| formula | symmetry | case | theory | remark | electron effective mass [m0] | expt. |
|---|---|---|---|---|---|---|
| Y$_{2}$TaNbN$_{4}$O$_{2}$ | No. 6 | - | DFT (r2SCAN) | doubtful | 1.13 | - |
| 3C-aluminum nitride | - | at 6 GPa | DFT (PBEsol) | - | 0.36 | - |
| C$_{2}$I$_{4}$O$_{2}$Pt$_{2}$ | No. 15 | (010)-plane biaxial strain: +1.6% | rVV10 | doubtful | 1.42 | - |
| tetragonal perovskite potassium niobate | - | [110]–[001] shear strain: +5.4% | DFT (LDA) | doubtful: the cells may differ in a second way, such as a distortion that only some of them made, so their differences needn't come from the stated change | 0.42 | - |
| Pb$_{3}$ZnS$_{4}$ | No. 215 | - | HLE16 | - | 0.44 | - |
| BaLuAgS$_{3}$ | No. 63 | +1% biaxial (001) strain at constant perpendicular cell length | DFT (r2SCAN) | - | 0.64 | - |
| InSH | No. 6 | - | DFT (LDA) | - | 0.29 | - |
| CaNbVO$_{6}$ | No. 8 | - | DFT (r2SCAN) | doubtful | 2.53 | - |
| Mg$_{2}$Sc$_{2}$S$_{3}$Te$_{2}$ | No. 164 | - | rev-vdW-DF2 | - | 1.99 | - |
| ScSeCl | Pmmn | - | r²SCAN+D3(BJ) | - | 1.99 | - |
| Li2BeSnSe4 | I-4 | - | rev-vdW-DF2 | - | 0.30 | - |
| tetragonal silicon disulfide | - | - | DFT (r2SCAN) | - | 0.51 | - |
| ordered ZnS$_{0.25}$Se$_{0.75}$ | No. 25 | - | DFT (r2SCAN) | - | 0.14 | - |
| vacancy-ordered double perovskite Rb$_{2}$SeBr$_{6}$ | - | - | DFT (r2SCAN) | - | 0.39 | - |
| tin(II) bromide (SnBr$_{2}$) | No. 62 | -3% uniaxial strain parallel to [001] | DFT (LDA) | - | 0.44 | - |
| K$_{2}$CdTiO$_{4}$ | No. 82 | [001]–[110] shear strain: +1.12% | hybrid DFT (HSE06) | doubtful: it relaxed to a cell whose proportions differ from the given one's by over 8% | 0.65 | - |
| C$_{4}$Se$_{6}$ | No. 14 | - | HSE06+D3(BJ) | doubtful | 1.44 | - |
| CsGeBiI6 | P-31c | - | TASK | doubtful | 1.11 | - |
| SrCaIn2Al2Te8 | #89 | - | DFT (PBEsol) | - | 0.20 | - |
| Hf$_{3}$ZrS$_{5}$Se$_{3}$ | No. 156 | - | DFT (r2SCAN) | - | 0.49 | - |
| MgHg$_{2}$Zn$_{3}$Te$_{6}$ | No. 25 | at 4 GPa | HLE17 | - | 0.12 | - |
| PbCd$_{4}$Se$_{5}$ | No. 44 | ε = -4.5% along [001], all other strain components zero | TM | - | 0.65 | - |
| rutile tin dioxide | - | (100)-plane biaxial strain: -3% | WC | - | 0.21 | unstrained SnO2 (P42/mnm): electron mass = 0.3 m_e (density-of-states) |
| ordered HfS$_{1.5}$Se$_{0.5}$ | No. 8 | - | HLE17 | - | 1.08 | - |
| C$_{6}$H$_{12}$N$_{2}$PdS$_{4}$ | No. 2 | - | r²SCAN+rVV10 | - | 4.71 | - |
| KZnInCl$_{6}$ | No. 149 | - | hybrid DFT (HSE06) | - | 0.63 | - |
| C$_{28}$H$_{14}$O$_{6}$ | No. 14 | at 8 GPa | rVV10 | doubtful: the cell isn't fully relaxed | 1.51 | - |
| C$_{6}$H$_{6}$N$_{4}$O$_{2}$ | No. 2 | at 2 GPa | r²SCAN+D3(BJ) | - | 2.38 | - |
| aluminum tetraoxycarbide (Al$_{4}$CO$_{4}$) | No. 36 | +2% biaxial (001) strain at constant perpendicular cell length | DFT (PBEsol) | - | 0.37 | - |
| BeMg$_{4}$Se$_{5}$ | No. 82 | - | GLLB-SC | - | 0.23 | - |
| KAg$_{2}$PSe$_{4}$ | No. 23 | at the lattice parameters of KAu$_{2}$PSe$_{4}$ | MGGAC | - | 0.91 | - |
| LiBaYICl5 | P1 | on the lattice of LiBaBiICl5 | DFT (PBEsol) | doubtful | 1.83 | - |